DFT results

Bi3SbTe6 [Cm, #8], free-standing 2D crystal, layer number N = 1
functional: DFT (LDA)
EA: 4.71 eV

sodium thioarsenate [I-43m, #217]
functional: DFT (LDA)
theoretical Eg^dir: 1.300 eV

(10-10) CaGa2 surface [P63/mmc, #194], 11.7 Å slab
functional: PET-OMat-S (machine-learned potential)
remark: doubtful: the cells may differ in a second way, such as a distortion that only some of them made, so their differences needn't come from the stated change
γ_surf: 0.98 J/m^2

ordered PtSe1.5Te0.5 [P3m1, #156]
functional: DFT-PBE
theoretical energy gap: 0.00 eV

IrRhPd2 [C2/m], (010) surface, 8.1 Å film
functional: DFT (LDA)
theoretical energy gap: 0.00 eV

(001) Nb5CN4 surface [I4/m, #87], 8.8 Å slab
functional: DFT (r2SCAN)
work function Φ: 3.25 eV

(010) Sb2STe2 surface [C2/m, #12], 8.3 Å slab
functional: DFT-PBE
IP: 5.00 eV

In2Si2O7 [C2/m], (110) surface, 10.5 Å film
functional: DFT-PBE
γ_surf: 0.77 J/m^2

ScZrGa2Ge2 [Amm2, #38], neutral Ga vacancy (V_Ga) (site 1 of 2), 36 atoms per supercell
functional: DFT-PBEsol
density of states N(E) averaged over approximately EF ± 0.4 eV: 0.426 states/eV per atom

ordered PtGe0.5Si0.5, (100) slab, film thickness ca. 8 Å, Miller indices {110} referred to the underlying tetragonal lattice
functional: DFT (LDA)
work function Φ: 5.13 eV

(100) CeNi2Ge2 surface [I4/mmm, #139], 8.2 Å slab
functional: DFT-PBEsol
work function Φ: 4.00 eV

(110) Ti2VN3 surface [I4/mmm, #139], 8.3 Å slab
functional: DFT (r2SCAN)
average nearest-neighbour interatomic distance: 2.025 angstrom
slab thickness between the outermost nuclei: 6.596 angstrom
minimum distance between any two atoms: 1.977 angstrom